Calculated properties

Mo2Ru (I4/mmm, no. 139) (start: r²SCAN) was studied in G₀W₀@r²SCAN, where its lifetime of electrons at 2 eV by G0W0 equals 4.6 fs, its inelastic mean free path of electrons at 2 eV by G0W0 equals 1.7 nm, its lifetime of holes at 2 eV by G0W0 equals 7.4 fs, its inelastic mean free path of holes at 2 eV by G0W0 equals 3.7 nm and its inelastic mean free path of electrons at 5 eV by G0W0 equals 1.5 nm.
AgZn2GaO4 (I-42m, no. 121) was studied in r2SCAN, where its formation energy equals -1.44 eV/atom.
InSnTaO6 (P4_2nm, no. 102) was studied in r2SCAN, where its density equals 7.70 g/cm³, its energy above competing phases equals 41 meV/atom and its cohesive energy equals 5.74 eV/atom.
Hf2TiNbN4 (P4/mmm, no. 123) was studied in r2SCAN, where its magnetic moment equals 0.00 μB/atom.
Within PBEsol, W2MoReC4 (Amm2, no. 38) is found to have a volume of 10.1 Å³/atom.
SrGa2P2 (R-3m, no. 166) was studied in HSE06, where its calculated band gap equals 0.56 eV.
Within HSE06+D3, TeS2 (tellurium disulfide) (R-3m, no. 166) is found to have a magnetic moment of 0.00 μB/atom.
Hg2GeTe4 (Pc, no. 7) was studied in r²SCAN+rVV10, where its bulk modulus equals 32 GPa.
Within r2SCAN, Heusler Pd2HfAl is found to have a shear modulus of 22 GPa and a Young's modulus of 63 GPa.
Hf3S (Cmcm) was studied in r2SCAN, where its formation energy equals -0.79 eV/atom.
Zn3Se2Cl2 (P-4m2, no. 115) was studied in G0W0 with spin-orbit coupling, where its calculated band gap equals 3.74 eV.
BaSr2BiF4 (P4mm, no. 99) was studied in r²SCAN, for the best-conducting or the mean polarisation, where its photon energy at which transitions between bands give an ε2 of 1 for the best-conducting or the mean polarisation equals 3.58 eV and its energy of the lowest plasmon for the best-conducting or the mean polarisation equals 2.19 eV.
Lu4HfTi3O14 (R-3m, no. 166) was studied in r²SCAN+U, where its magnetic moment equals 0.00 μB/atom.
Within r²SCAN+rVV10, a (001)-oriented ThSnS surface (P4/nmm, no. 129) is found to have a surface energy of 0.89 J/m2.
Within PBEsol, Co3BeSi4 (C2/m, no. 12) is found to have a formation energy of -0.53 eV/atom.
HfSeS (P3m1) was studied in HSE06, where its complexity factor of the electrons in HSE06 equals 6.9, its electron mass in HSE06, in the lightest direction equals 0.43 mₑ, its electron mass in HSE06, in the heaviest direction equals 2.59 mₑ, its least vertical distance from the electrons' band to the next, near its edge, in HSE06 equals 2.71 eV, its assured complexity factor of the electrons in HSE06 equals 6.9 and its assured density-of-states mass of the electrons in HSE06 equals 2.15 mₑ.
Within r2SCAN, ScMg3B8 (P6/mmm) is found to have a volume of 9.7 Å³/atom.
Sr6La3Ga2GeV6O27 (P-31m, no. 162) was studied in r2SCAN (remark: the magnetic order is undecided), where its largest atomic moment equals 0.91 μB, its magnetisation equals 0.16 T, its size of the spin polarisation at Fermi level equals 100 % and its lead of parallel spins over the best other order equals 6 meV per magnetic atom.
Within r²SCAN+rVV10, MgGe4Se2 (R-3m) is found to have a bulk modulus of 66 GPa.
Within r²SCAN+rVV10, Zn2SnAs2I2 (P-4m2, no. 115) is found to have a magnetic moment of 0.00 μB/atom.
Within r²SCAN+rVV10, Cs2W3Mo3Te3Se3 (P-6, no. 174) is found to have a volume of 27.6 Å³/atom.
Within the Boltzmann equation for a metal (on r²SCAN's electron-phonon coupling, with PBEsol's spin-orbit correction), Ir3In3Ge4 (Im-3m, no. 229) (spin-orbit: if heavy) is found to have a phonon-limited resistivity at 300 K of 52.42 μΩ cm, a phonon-limited resistivity at 300 K along the best direction in r2SCAN, with any correction for spin-orbit coupling of 52.42 μΩ cm, a ratio of the highest to the lowest resistivity by direction in r2SCAN, with any correction for spin-orbit coupling of 1.00, a mean free path of electrons at 300 K in r2SCAN, with any correction for spin-orbit coupling of 5.3 nm, a Drude lifetime of the electrons at 300 K in r2SCAN, with any correction for spin-orbit coupling of 10.8 fs and a resistivity at 300 K of a square wire 8 nm wide in r2SCAN, with any correction for spin-orbit coupling of 81.3 μΩ cm.
Ca3YO4 (C2/m, no. 12) was studied in r2SCAN, where its width of the clear window above the lowest plasmon equals 3.34 eV, its width of the hyperbolic range of photon energy equals 0.00 eV, its chroma C* equals 93, its lightness L* equals 60, its redness a* equals 33 and its yellowness b* equals 87.
Within r2SCAN, Zn3InGe4O12 (R3, no. 146) is found to have a volume of 10.6 Å³/atom.
Within r2SCAN, a (201)-oriented AlV2O6 surface (P4_2/mnm, no. 136) is found to have a surface energy of 0.61 J/m2.
Within HSE06, MgBeGeB5 (Cmce) is found to have a calculated least direct gap of 2.19 eV.
Within r²SCAN+rVV10, a (001)-oriented Rb3AsTe3 surface (C2/c, no. 15) is found to have a surface energy of 0.30 J/m2.
LiMgMn2GeAs (P4mm, no. 99) (double counting: fixed, bands: r2scan, kelvin: 600, wavelength: 5000) was studied in r²SCAN+DMFT at 600 K with no U on the anions and a fixed double counting, paramagnetic, from the conductivity under 0.5 eV, where its plasma energy of the conductivity under 0.5 eV by DMFT equals 2.48 eV.
a (110)-oriented Mo2TcGe surface (P4_2/mmc, no. 131) was studied in PBEsol, where its surface energy equals 2.32 J/m2.
InBO2 (R3c) was studied in r2SCAN, where its calculated least direct gap equals 1.51 eV.
a (310)-oriented A15 W3Si surface was studied in r2SCAN, where its work function equals 4.53 eV.
Ni4TaNb3Sb4O24 (P2, no. 3) was studied in Meep, on r²SCAN+U with the gap of HSE06, where its wire grid's extinction ratio at 193 nm equals 46.0 dB and its wire grid's transmittance at 193 nm equals 28 %.